Simulation summary

At the r²SCAN+D3(BJ) level, CN$_{6}$O (Pnma, #62) (+1.5% equibiaxial strain in (001)) shows a mean distance to the nearest neighbour of 1.180 Å, a shortest distance from C to its first shell of neighbours of 1.217 Å, a longest distance from C to its first shell of neighbours of 1.217 Å and a strain normal to the (001) plane of -0.773 %.
At the r²SCAN level, Ti$_{3}$NbCN$_{2}$ (Imm2, #44) (constrained to the Hf$_{3}$NbCN$_{2}$ lattice) shows a mean distance to the nearest neighbour of 2.157 Å and a mean distance from the Ti site to its first shell of neighbours of 2.242 Å.
According to r²SCAN, Mn$_{4}$NiGa$_{5}$ (P4/mmm, #123) (constrained to the Mn$_{4}$NiAl$_{5}$ lattice) has a mean distance to the nearest neighbour of 2.590 Å and a mean distance from the Ga site to its 12 nearest neighbours of 2.651 Å.
According to r²SCAN+D3(BJ), NbSn$_{2}$S$_{6}$ (C2/m, #12) (+3% [001] uniaxial strain, lateral dimensions fixed) has a mean distance to the nearest neighbour of 2.514 Å, a shortest distance from Nb to its first shell of neighbours of 2.482 Å and a longest distance from Nb to its first shell of neighbours of 2.502 Å.